Simulation summary

crystal & space group & functional & result \\
\hline
sodium osmium bromide Na$_2$OsBr$_6$ & P2$_1$/c & r2SCAN+rVV10 & mean Bader effective charge Q$_B$ of Na 0.88 e; mean Bader effective charge Q$_B$ of Os 1.13 e; mean Bader effective charge Q$_B$ of Br -0.48 e \\
PaICl & C2/m & r2SCAN+rVV10 & mean Bader effective charge Q$_B$ of Pa 1.28 e; mean Bader effective charge Q$_B$ of I -0.55 e; mean Bader effective charge Q$_B$ of Cl -0.73 e \\
calcium bismuth oxide CaBi$_3$O$_6$ & R$\bar{3}$ & r2SCAN & mean Bader effective charge Q$_B$ of Ca 1.60 e; mean Bader effective charge Q$_B$ of Bi 1.97 e; mean Bader effective charge Q$_B$ of O -1.25 e \\
MgAuGa3 & P21/m & r2SCAN & mean Bader effective charge Q$_B$ of Mg 1.60 e; mean Bader effective charge Q$_B$ of Au -1.57 e; mean Bader effective charge Q$_B$ of Ga -0.01 e \\
CsBa2Co2F11 & I-4m2 & r2SCAN+U & mean Bader effective charge Q$_B$ of Cs 0.95 e; mean Bader effective charge Q$_B$ of Ba 1.75 e; mean Bader effective charge Q$_B$ of Co 1.97 e; mean Bader effective charge Q$_B$ of F -0.76 e \\
magnesium palladium arsenide Mg$_2$Pd$_8$As & P4/mmm & r2SCAN & mean Bader effective charge Q$_B$ of Mg 1.62 e; mean Bader effective charge Q$_B$ of Pd -0.43 e; mean Bader effective charge Q$_B$ of As 0.22 e \\
FeAt3O9 & P63 & r2SCAN & mean Bader effective charge Q$_B$ of Fe 1.90 e; mean Bader effective charge Q$_B$ of At 2.78 e; mean Bader effective charge Q$_B$ of O -1.14 e \\
calcium silver germanide Ca$_3$AgGe$_3$ & Cmcm & r2SCAN & mean Bader effective charge Q$_B$ of Ca 1.37 e; mean Bader effective charge Q$_B$ of Ag -0.43 e; mean Bader effective charge Q$_B$ of Ge -1.23 e \\
Ta$_4$WIr$_5$ intermetallic & P4/mmm & r2SCAN & mean Bader effective charge Q$_B$ of Ta 1.27 e; mean Bader effective charge Q$_B$ of W 0.96 e; mean Bader effective charge Q$_B$ of Ir -1.21 e \\
BaTi$_2$(P$_2$O$_7$)$_2$ & C2/c & r2SCAN+U & mean Bader effective charge Q$_B$ of Ba 1.71 e; mean Bader effective charge Q$_B$ of Ti 2.18 e; mean Bader effective charge Q$_B$ of P 3.89 e; mean Bader effective charge Q$_B$ of O -1.54 e \\
Zr$_2$MnIr intermetallic & P4/mmm & r2SCAN & mean Bader effective charge Q$_B$ of Zr 1.30 e; mean Bader effective charge Q$_B$ of Mn -0.79 e; mean Bader effective charge Q$_B$ of Ir -1.80 e \\
ZrTi3 & Cmcm & r2SCAN & mean Bader effective charge Q$_B$ of Zr -0.47 e; mean Bader effective charge Q$_B$ of Ti 0.16 e \\
C$_{19}$H$_{16}$O$_2$ & P2$_1$ & r2SCAN+rVV10 & mean Bader effective charge Q$_B$ of C 0.07 e; mean Bader effective charge Q$_B$ of H 0.06 e; mean Bader effective charge Q$_B$ of O -1.14 e \\
Sr3Au4Sn4 & Immm & r2SCAN & mean Bader effective charge Q$_B$ of Sr 1.45 e; mean Bader effective charge Q$_B$ of Au -1.08 e; mean Bader effective charge Q$_B$ of Sn -0.01 e \\
Pt$_9$InGa$_2$ intermetallic & P4/mmm & r2SCAN & mean Bader effective charge Q$_B$ of Pt -0.35 e; mean Bader effective charge Q$_B$ of In 1.14 e; mean Bader effective charge Q$_B$ of Ga 1.00 e \\
Eu$_2$(C$_4$O$_4$)$_2$(C$_2$O$_4$)·4H$_2$O & P2$_1$/c & r2SCAN+rVV10 & mean Bader effective charge Q$_B$ of Eu 2.18 e; mean Bader effective charge Q$_B$ of H 0.63 e; mean Bader effective charge Q$_B$ of C 1.07 e; mean Bader effective charge Q$_B$ of O -1.26 e \\